DFT results

L21 Au$_2$CeIn(100) surface, top layer half a plane of Au, then CeIn; r²SCAN; Au surface-atom displacement along the outward normal, referenced to the slab center -0.31 Å
AlN$_2$Zr$_3$ in No. 194, neutral $\mathrm{V_{N}}$, in the nitrogen-rich limit; r²SCAN; defect formation enthalpy ΔH$_f$ 4.0 eV